DFT results

formula & symmetry & case & functional & result \\
\hline
Ta3Fe2Si3 & Cmcm & no spin & r2SCAN & ρ 11.22 g/cm3; cohesion energy 6.39 eV atom⁻¹; density of states at the Fermi energy 0.613 per eV per atom \\
GdMnGe & Pnma, orthorhombic & - & r2SCAN & formation energy -0.7 eV atom⁻¹ \\
KCrN$_2$H$_2$ & R-3m, rhombohedral & - & r2SCAN & formation energy -0.2 eV atom⁻¹ \\
Cs$_3$PbBr$_5$ & C2/c, monoclinic & - & r2SCAN+rVV10 & magnetization M 0.0 Bohr magnetons per atom \\
Rb2WSe4 & Pnma & compare: mixture & LDA & DFT-LDA atomic volume 30.29 A^3/atom; energy of formation ΔE$_f$ (DFT-LDA) -0.788 eV atom⁻¹ \\
Cs$_2$CdGeCl$_6$ & Fm-3m, cubic & - & HSE06 & theoretical smallest direct band-gap energy E$_g$,dir 3.55 eV \\
NaLaCo4P4 & P4/mmm & - & r2SCAN & formation energy -0.8 eV atom⁻¹ \\
LiCu$_2$PS$_4$ & Pmn2$_1$, orthorhombic & - & PBE & ρ 3.32 g/cm3; formation energy with respect to competing phases -11 meV per atom; cohesion energy 3.56 eV atom⁻¹ \\